Simulation summary

Compound; System; Theory; Remark; Linear lattice strain per dopant density [Å³]; Computed change in the band gap from the dopants' lattice strain alone [eV]
In2O3 (Ia-3) at a substitutional Pb doping level of 1.9×10²¹/cm³ (6.25% of In positions); periodic array of neutral dopants, site beside 6 O, at the undoped r2SCAN lattice, site symmetry 2; r²SCAN; "not checked against measurements; another form is close in energy, and other methods may prefer it"; 2.68; -0.087